Computed values

compound & symmetry & case & theory & remark & formation energy [eV] \\
\hline
tetragonal MgSc₂Hf & P4/mmm, no. 123 & neutral missing Sc atom, pure-element reservoirs, 48-atom supercell & hybrid DFT (HSE06) & doubtful: it includes the strain energy of another functional's geometry & 2.0 \\